Simulation summary

Formula & System & Theory & Remark & Result \\
\hline
reaction Ti(N(CH3)2)2(NH3)Cl* → Ti(N(CH3)2)2Cl* + NH3* on N/Ti-terminated TiN(100) & - & r2SCAN+rVV10//rev-vdW-DF2 & this method puts whole depositions too far uphill & reaction energy at infinite separation of the adsorbed species 0.19 eV \\
amorphous Al2O3 with 7.2 OH per nm² & reaction O-[C4H12NSi]* + MoF6 → O-MoF5* + [C4H12NSi]F at a full inhibitor layer of bis(dimethylamino)dimethylsilane (bound by SiMe2(NMe2)2 + H* → SiC4H12N* + C2H7N; 1.8 per nm²), 1.11 nm² cell & optB88-vdW//r2SCAN+rVV10 & not checked against measurements; an unconfirmed saddle; one patch of a glass that a learned potential made; the slab has a lower form & ETS relative to the separated reactants -0.10 eV \\